First-principles data

* 4H-silicon carbide (P6<sub>3</sub>mc), input structure in space group P63mc: SevenNet-l3i5+D3(BJ) (machine-learned potential) energy relative to the P3m1 structure 0.49 meV/atom
* NaNbO2 (P63/mmc): optB88-vdW (remark: doubtful: it includes the strain energy of another functional's geometry) energy relative to the P3m1 structure -575.3 meV/atom